α-aluminium oxide [R-3c, No. 167], Si–Zr complex (Si<sub>Al</sub>–Zr<sub>Al</sub>), charge -1, spin 1/2, about C1 symmetry, nucleus: O with 2 Al at 1.71 to 1.75 Å and 1 Zr at 2.11 Å, 2.11 Å from the atom with the most spin; PBEsol on HSE06 geometries (remark: this charge is never the stable one); isotropic ¹⁷O hyperfine coupling a: -7.98 MHz; axial ¹⁷O hyperfine coupling b (A∥ = a + 2b): -6.46 MHz; quadrupole coupling eQVzz/h of ¹⁷O: -2.83 MHz; net spin on the atom (in its Voronoi cell): 0.067 electrons